Computed values

Within HSE06 hybrid DFT, P substituting for C in La5Pb3C (space group P63/mcm) (1 in 4) is found to have a DOS near EF (about ±0.4 eV) of 0.583 states/eV per atom.